crystal & space group & system & functional & result \\
\hline
ordered Zr$_{0.2}$Ti$_{0.8}$O$_{2}$ & P$\bar{3}$m1 & - & rVV10 & heat of formation -3.07 eV/atom \\
SrBi2O6 & P-31m & - & MN12-SX & theoretical E$_{g}$^dir 2.908 eV \\
HfPtTe$_{4}$ & P2/m & on the lattice of TiPtTe4 & r²SCAN+D3(BJ) & mean nearest-neighbour distance 2.745 Å; mean distance between the hafnium site and the 6 closest atoms 2.849 Å \\
MgCdHg2Se4 & Pmm2 & - & HSE & cell volume per atom 28.6 A^3/atom \\